Calculated properties

compound, symmetry, system, functional, remark, result
BaCoO2, P3121, "(10-10) surface, 16.4 Å film", HSE06, -, net spin moment 0.75 μ_B/atom
(10-10) Y3NiSn5 surface, "P-62m, #189", 13.3 Å thick, SG4, doubtful: it includes the strain energy of another functional's geometry, surface energy σ 0.73 J/m2
Cd4SnSe5, "C2/m, #12", -, HSE06, -, density of states within about 0.4 eV of the Fermi energy 0.077 states/eV per atom
La2Cu3MnGe4, "C222, #21", "Sb at the Ge position (Sb_Ge) (site 1 of 3), 1 in every 12 substituted", r2SCAN, -, substitution energy E_sub 0.23 eV
(10-10) Hf2NbC3 surface, "P-3m1, #164", 8.4 Å thick, HSE06, "doubtful: the average over energy may be far from the value at the Fermi level itself, and can even change the other way", density of states within about 0.2 eV of the Fermi energy 0.199 states/eV per atom
Sc2RuGeSi, "C2/m, #12", -, r2SCAN, -, ΔHf -0.96 eV atom⁻¹
Ta2Mo3C2N3, "P3m1, #156", -, PBEsol, doubtful, density of states within about 0.4 eV of the Fermi energy 0.240 states/eV per atom
La4Rh, "I4_1/amd, #141", "neutral Rh-site vacancy (V_Rh), cell size N_atoms = 30", r2SCAN, -, average outward displacement of the defect's nearest neighbors -0.100 Å; maximum atomic displacement in the host lattice 0.186 Å